First-principles data

a free-standing (211) film of 5 cation layers cut from antipolar orthorhombic (Pbca) Hf0.5Zr0.5O2, indexed on a 10.0 × 5.2 × 5.1 Å cell, Hf and Zr in alternate planes, at +1.5% biaxial strain, bare / r²SCAN+rVV10 (remark: not checked against measurements; it may have no barrier to the lower form; only metastable) / interplanar spacing of cation planes 1 and 2, indexed from the surface with the higher vacuum energy level: 2.916 Å / interplanar spacing of cation planes 2 and 3, indexed from the surface with the higher vacuum energy level: 2.912 Å / interplanar spacing of cation planes 3 and 4, indexed from the surface with the higher vacuum energy level: 2.912 Å / interplanar spacing of cation planes 4 and 5, indexed from the surface with the higher vacuum energy level: 2.917 Å